Calculated properties

At the r2SCAN level, Ba-site La (LaBa) (11-fold site) in Ba2InTe4 (P2_1/m) (substituted fraction x = 1/8) (remark: doubtful) shows a N(E) within ~0.4 eV of E_F of 0.118 states/eV per atom.
According to OFR2, Ir-site Sb (SbIr) in Cu3Au-type Ir3Nb (substituted fraction x = 1/24) has a N(E) within ~0.4 eV of E_F of 0.416 states/eV per atom.
At the r2SCAN+SOC level, Au4RhSc5 (P4/mmm) shows a N(E) within ~0.4 eV of E_F of 0.659 states/eV per atom.
At the r2SCAN-L level, Fe4TiZn40Zr (F-43m) shows a N(E) within ~0.4 eV of E_F of 0.332 states/eV per atom and a mixing energy relative to ZrFe2Zn20 and TiFe2Zn20 in the Fd-3m structure of -0.077 meV/atom.